First-principles data

## Si(111)-F surface with 10.4 nm⁻² of additional adsorbed F on top of one F per top Si atom, removal of one surface atom as SiF4(g), 1.15 nm² surface cell
rev-vdW-DF2//r2SCAN+rVV10 results
remark: not checked against measurements; a rebuilt layer, which a real surface needn't reach; an upper bound
removal energy (at the easiest site found, with any ligands taken from the surface): 0.58 eV

## Ti₂CN [I4₁/amd], point defect Pt_C, atomically ordered alloy
PBEsol on r2SCAN geometries results
remark: not checked against measurements
solution energy (against bulk Pt and diamond): 4.91 eV

## adsorbate-free Pt (111) facet, O atom (bonded to H and C, and to Pt of the surface) of intact adsorbed iPrOH, coverage 0.94 × 10¹⁴ cm⁻²
r2SCAN ΔSCF on r2SCAN+rVV10 geometries results
core-level O 1s binding energy (from the Fermi level, calibrated to one measured line): 532.11 eV

## wurtzite aluminum nitride, Ca_Al-V_N complex, charge -1, spin 1/2, about C1 symmetry, nucleus: Al with 3 N at 1.88 to 1.94 Å, 3.17 Å from the atom with the most spin
HSE results
remark: the isotropic part lacks core polarization
isotropic ²⁷Al hyperfine coupling a: 118 MHz
axial ²⁷Al hyperfine coupling b (A∥ = a + 2b): 11.5 MHz